According to DFT-PBEsol, a neutral Co-on-Si antisite in Co7Ge2Si2 (space group P-6m2) (33-atom cell) has a density of electronic states g(E) within roughly 0.4 eV on either side of the Fermi level of 1.102 states/eV per atom, a spin polarisation near the Fermi level of -28.56 %, a net spin magnetisation per cell of 13.46 μB and a largest local spin magnetic moment μ_spin of 1.672 μB.